Calculated properties

According to r²SCAN, the point defect Ca_Ni in rhombohedral LaNiO3 (substitution level 1/8) has a density of states N(E) averaged over approximately E_F ± 0.4 eV of 0.063 states/eV per atom, a spin polarization near the Fermi level of 70.96 %, a cell spin magnetic moment of 6 Bohr magnetons and a maximum site-projected spin moment of 1.390 Bohr magnetons.
According to r²SCAN, In substituting for Sn in NiCuSn4 (P4/mmm) (1 in 16) has a unit cell dimension a of 4.454 Å, a length of lattice vector c of 6.346 Å, a ⟨d⟩ from the doped site to its 10 NNs of 2.979 Å and a volumetric strain based on volume per atom of -0.379 %.
At the rev-vdW-DF2 level, Hf2TiSnS6Se2 (#8) shows a density of states N(E) averaged over approximately E_F ± 0.4 eV of 0.205 states/eV per atom and a ΔH_mix relative to HfTiS3Se (Pm) and HfSnS3Se (Pm) of 16.53 meV per atom.
According to HSE, Al3PAs2 (100) (#119) (d_slab = 7.9 Å) has a calculated electronic band gap of 1.83 eV.
At the HSE level, the point defect Cr_Au in L12-ordered Au3Cu (substitution level 1/24) shows an energy of substitution of -0.25 eV.
At the HISS level, Pb4O2SBr2 (010) (#12) (d_slab = 6.1 Å) shows a calculated electronic band gap of 2.47 eV.
At the HSE level, ordered AgInSe1.5S0.5 (#7) shows a calculated electronic band gap of 1.27 eV.
According to HSE, the (11-20) surface of NaHS (R3m) (19.9 Å film) has an ionisation energy of 6.12 eV.
According to r²SCAN, Tl2HgSiSe4 (100) (#121) (d_slab = 11.9 Å) has a ⟨d_NN⟩ of 2.571 Å, a slab thickness d between the centres of the outermost atoms of 10.50 Å and a minimum interatomic distance of 2.279 Å.
According to r²SCAN, Ba2Au (#227) has a volume of 50.6 Å3/atom.
At the AM05 level, a neutral C vacancy (next to 4 Nb and 2 Ti) in Ti5Nb3C2N6 (Pm) (32-atom cell, from the pure elements) (remark: doubtful: it includes the strain energy of another functional's geometry) shows an E_form of 0.62 eV.
At the HSE level, Ca4RuO6 (#167) shows a maximum site-projected spin moment of 1.561 Bohr magnetons.
At the SCAN+rVV10 level, Ti2TaMo2 (0001) (#166) (d_slab = 9.2 Å) shows a density of states N(E) averaged over approximately E_F ± 0.2 eV of 1.232 states/eV per atom.
At the HSEsol level, perite PbBiO2Cl (110) (d_slab = 10.2 Å) shows an electron affinity χ of 2.76 eV.
At the r²SCAN level, the point defect V_Sr× in BaSr2CrF8 (#2) (36-atom supercell) shows a calculated largest energy gap near the Fermi level of 1.941 eV and a calculated gap between the highest occupied and lowest unoccupied levels of 1.941 eV.
At the PET-MAD-S 1.6 (machine-learned potential) level, the point defect V_Ta× (site 3 of 5) in Ta11Nb (#12) (supercell size: 36 atoms, chemical potential limit: Ta-rich) shows an E_form of 2.86 eV.
According to DD-r²SCANH, Be3ZnS2Se2 (#35) has a calculated largest energy gap near the Fermi level of 3.945 eV and a calculated gap between the highest occupied and lowest unoccupied levels of 3.945 eV.
According to EAM (force field), Ag4Al5 (#2) has a lowest q = 0 optical phonon frequency ν_opt (minus sign if imaginary) of 64.62 cm-1.
According to r²SCAN, Nb5Ir4Zn (#123) has a unit cell dimension a of 2.860 Å and a length of lattice vector c of 19.39 Å.
At the rev-vdW-DF2 level, a two-dimensional structure of CdSnSeTe (#160) (2 ML) (remark: doubtful) shows a work function Φ of 4.73 eV.
At the GGA-PBEsol level, ordered Ga0.5In0.5P0.75As0.25 (#35) shows a Debye temperature (elastic) of 329.0 K.
According to HSE, MgHgZnS3 (010) (#44) (d_slab = 8.0 Å) has a ⟨d_NN⟩ of 2.370 Å, a slab thickness d between the centres of the outermost atoms of 6.362 Å and a minimum interatomic distance of 2.289 Å.
According to TM, the point defect Au_Pt in MgLaPt (#129) (substitution level 1/8) has an energy of substitution of 0.70 eV.
At the r²SCAN level, Ca3Zn2As4 (010) (#12) (d_slab = 4.1 Å) shows an ionisation energy of 3.88 eV.